DFT results

| compound | case | theory | remark | result |
|---|---|---|---|---|
| a-InGaZnO (In:Ga:Zn = 2:1:2) | O atom (neighbours Ga at 1.85 Å (which has 3 O), Zn at 2.11 Å (5 O), Zn at 2.15 Å (5 O), In at 2.30 Å (5 O); 2.78 Å from the defect) at an O vacancy (charge +1; the missing O was bonded to 2 In, 1 Ga and 1 Zn; nearest metals Ga at 1.8 Å, Zn at 1.9 Å, In at 2.7 Å, In at 2.8 Å and Zn at 3.3 Å) | LAK on r2SCAN geometries | a learned potential made the glass; this form is never the stable one in HSE06 | s-orbital spin population in the atom's PAW sphere 0.004 electrons; p component of the local spin magnetization in the PAW sphere 0.050 electrons |
| gaseous Ir(OMe) | name: methoxoiridium | binary-encounter-Bethe (BEB) theory on Hartree-Fock orbitals with an ωB97M-V threshold | not checked against measurements; its ionization threshold is unsure; Hartree-Fock's electronic state may differ from DFT's | 10 eV total electron ionisation (EI) cross-section 0.318 Å²; 12 eV total electron ionisation (EI) cross-section 0.959 Å²; 15 eV total electron ionisation (EI) cross-section 2.32 Å²; 20 eV total electron ionisation (EI) cross-section 4.60 Å²; 30 eV total electron ionisation (EI) cross-section 7.76 Å²; 50 eV total electron ionisation (EI) cross-section 10.3 Å² |
| ZrO2 in the tetragonal P42/nmc phase with 6.25% barium and 6.25% tungsten substitution on the cation sublattice | zero external stress, random alloy modelled by one Zr28Ba2W2O64 SQS | r2SCAN+rVV10 | this method missed its lab check; the tetragonal cell is distorted, and is tetragonal only on average | mean static dielectric constant at fixed strain 40.5; smallest principal static relative permittivity, strain-clamped 24.0; intermediate principal static dielectric constant at constant strain 44.2; largest principal static relative permittivity ε^S 53.3 |
| ordinary bond between two As atoms in the near-interface region of Al2O3 on (001)-oriented, As-terminated In0.5Ga0.5As | 1.2 Å into the In0.5Ga0.5As from interface 1, the upper As-terminated (001) face of In0.5Ga0.5As against Al2O3, total charge 0, reaction: among the atoms of As-As + H2, a step that breaks As-As and H-H and forms As-H and As-H | HISS | one path at one site in one model; a more direct path may be much lower; not checked against measurements | ΔE_TS vs. neutral site + H2(g) 1.32 eV |